Task: estimate the PET-OMAD-S (machine-learned potential) result for Zr$_{4}$NbC$_{2}$N$_{3}$ in R3m, no. 160.
Answer: bulk modulus 240 GPa

Task: estimate the PBEsol result for BaIr$_{2}$ (001) in P4$_{3}$32, no. 212 (6.7 Å film).
Answer: density of states within about 0.2 eV of the Fermi level 0.641 states/eV per atom

Task: estimate the r2SCAN result for Ag2ZnAlTe4 in No. 5.
Answer: volume 30 Å³ per atom

Task: estimate the PBEsol result for the (100) surface of Ca2Ag in I4/mcm (14.8 Å film).
Answer: density of states within about 0.2 eV of the Fermi level 0.803 states/eV per atom

Q: What does HISS give for double perovskite La$_{2}$CoPtO$_{6}$?
A: The net magnetic moment is 0.3 μB per atom.

Q: What does r2SCAN+SOC give for TaMo3C2N2 in P-6m2?
A: The density of states within about 0.4 eV of the Fermi level is 0.248 states/eV per atom.

Q: What does LDA give for In$_{2}$S$_{3}$ (100) in P2$_{1}$/m, no. 11 (12.4 Å film)?
A: The ionization potential is 6.7 eV.

Task: estimate the r2SCAN result for ZrNi$_{4}$P$_{2}$ in P4$_{2}$/mnm, no. 136.
Answer: formation energy -0.8 eV per atom

Q: What does PBEsol+D3(BJ) give for substitutional sulfur on the arsenic site (site 2 of 2) in In$_{7}$As$_{2}$Sb$_{5}$ in P1, no. 1 (1 in 4)?
A: The computed gap between filled and empty levels is 0.000 eV.

Q: What does LDA give for an atomically thin sheet of ScTaS$_{4}$ in P2/m, no. 10 (1 layer)?
A: The ionization potential is 6.3 eV.

Task: estimate the PBEsol result for PtAg (110) in P4/nmm, no. 129 (5.9 Å film).
Answer: work function 5.0 eV

Q: What does PET-MAD-S 1.6 (machine-learned potential) give for In$_{3}$AsS$_{2}$ in Immm, no. 71 (remark: without LO-TO splitting)?
A: The highest zone-center phonon frequency is 202 cm⁻¹.

Q: What does r2SCAN give for Pd$_{5}$Cd in P4/mmm, no. 123?
A: The volume is 16 Å³ per atom.

Q: What does SevenNet-l3i5 (machine-learned potential) give for substitutional gallium on the zinc site in CaRhZn in C2/m, no. 12 (1 in 12)?
A: The substitution energy is -0.5 eV.

Task: estimate the PBEsol result for substitutional aluminum on the tin site in In$_{2}$SnTeO$_{8}$ in Cmmm, no. 65 (1 in 4).
Answer: net spin moment of the cell 0.925 μB and largest spin moment on one atom 0.156 μB

Task: estimate the WC result for an atomically thin sheet of Pt$_{2}$S$_{3}$Se in Cm, no. 8 (1 layer) (remark: doubtful: it includes the strain energy of another functional's geometry).
Answer: formation energy -0.4 eV per atom

Q: What does PBEsol give for Au$_{3}$Ag in P-6m2, no. 187?
A: The density of states within about 0.2 eV of the Fermi level is 0.300 states/eV per atom and the mean Fermi velocity is 12.19 10⁵ m/s.

Experiment gives Mo2C (hexagonal, L'3 type, P63/mmc) a band gap of 0 eV (a metal, no gap).
Task: estimate the optB88-vdW result for Mo$_{2}$C in I4/mcm, no. 140.
Answer: computed band gap 0.0 eV

Task: estimate the HSE06 result for Gd substituting for Sr in cubic SrTiO3 in Pm-3m (1 in 8).
Answer: computed gap between filled and empty levels 0.000 eV and largest spin moment on one atom 6.846 μB

Q: What does r2SCAN give for Li substituting for In in antiperovskite Sc3InN in Pm-3m (1 in 8)?
A: The lattice constant a is 4.465 Å, the mean distance from the doped site to its 12 nearest neighbours is 3.145 Å and the change in volume per atom is 0.124 %.

Q: What does vdW-DF3-opt1 give for HfZr$_{2}$N in Cmc2$_{1}$, no. 36 (remark: doubtful: it includes the strain energy of another functional's geometry)?
A: The formation energy is -1.1 eV per atom.

Task: estimate the LDA result for a neutral aluminum antisite on the antimony site in Al$_{6}$As$_{5}$Sb in Pmm2, no. 25 (72-atom cell, from the pure elements) (remark: doubtful: it includes the strain energy of another functional's geometry).
Answer: formation energy 2.4 eV

Task: estimate the r2SCAN+rVV10 result for substitutional silicon on the germanium site in CoAlGe in P4/nmm, no. 129 (1 in 8).
Answer: substitution energy -0.4 eV

Task: estimate the r2SCAN result for Ta$_{2}$MoCo$_{5}$ in Pmmm, no. 47.
Answer: density of states within about 0.4 eV of the Fermi level 0.934 states/eV per atom

Q: What does r2SCAN+SOC give for substitutional palladium on the iridium site in IrRhZnGa in F-43m, no. 216 (12.5% Pd)?
A: The density of states within about 0.4 eV of the Fermi level is 0.261 states/eV per atom.

Task: estimate the PBEsol result for Fe$_{6}$Co$_{4}$PtNi in P4mm, no. 99.
Answer: density of states within about 0.4 eV of the Fermi level 0.936 states/eV per atom, spin polarisation near the Fermi level -62.67 %, shear modulus (Hill average) 78.96 GPa, Young's modulus (Hill average) 211.1 GPa, elastic constant C11 285.4 GPa and elastic constant C12 153.8 GPa

Experiment gives bulk Mn3Ir (L12 (AuCu3 type), Pm-3m) a band gap of 0 eV (metallic, no gap).
Task: estimate the HSE06 result for Mn$_{3}$Ir (111) in Pm-3m, no. 221 (6.2 Å film).
Answer: computed band gap 0.0 eV

Q: What does mBEEF give for La$_{2}$Pd$_{6}$Sn (10-11) in P-3m1, no. 164 (15.4 Å film)?
A: The density of states within about 0.2 eV of the Fermi level is 0.516 states/eV per atom.

Q: What does r2SCAN give for the (110) surface of NaBa2O6I in Fm-3m (8.8 Å film)?
A: The electron affinity is 3.0 eV.

Task: estimate the PBEsol result for LiAlO$_{2}$ (110) in I4$_{1}$/amd, no. 141 (5.5 Å film).
Answer: surface energy 2.0 J/m²

Q: What does r2SCAN+D3(BJ) give for a neutral silicon vacancy defect (next to 3 Ge and 1 Sn) in Sn$_{4}$Ge$_{9}$Si$_{3}$ in P1, no. 1 (32-atom cell, from the pure elements) (remark: doubtful: it includes the strain energy of another functional's geometry)?
A: The formation energy is 1.5 eV.

Q: What does MACE-MPA-0 (machine-learned potential) give for a neutral hafnium antisite on the antimony site in HfTiSb in P4/nmm, no. 129 (24-atom cell, from the pure elements)?
A: The formation energy is 2.8 eV.